Simulation summary

SnSi4C5 (R3m, rhombohedral) was studied in DFT-PBEsol, where its volume equals 11.4 A^3/atom.
Within DFT (LDA), zirconium titanium oxide (ZrTi3O8) (P-4m2, tetragonal) is found to have a volume of 11.7 A^3/atom.
Ga3In3N4As2 (Cm, monoclinic) (ε_biax = +1% in the (001) plane) was studied in DFT-PBEsol, where its average DOS within approximately ±0.4 eV of the Fermi level equals 0.085 states/eV per atom and its avg. in-plane stress (+ = tension) equals 1.320 GPa.
Within DFT (LDA), ZnMnSb2O7 (C2, monoclinic) (-1.6% axial strain in the [010] direction) is found to have a largest local magnetic moment (spin contribution) of 4.642 μB, an energy difference ΔE with respect to the unstrained lattice of 0.388 meV atom⁻¹ and a tension-positive uniaxial stress of -0.533 GPa.
Within DFT-PBEsol, rock-salt CsCl is found to have a theoretical bandgap of 4.74 eV. In experiments on CsCl (Pm-3m), the band gap is 8.2 eV.
zinc-blende ZnS (F-43m) (-0.5% biaxial strain in the (001) plane) was studied in DFT-PBEsol, where its theoretical bandgap equals 2.09 eV. In experiments on unstrained ZnS (sphalerite, F-43m), the band gap is 3.6 eV.
Within DFT (r2SCAN), VWN2 (Pmm2) (-1.6% uniaxial strain along [001]) is found to have a volume of 9.3 A^3/atom.
Within PBE+U, NaV3S2O14 (R32) is found to have a formation enthalpy of -2.08 eV/atom.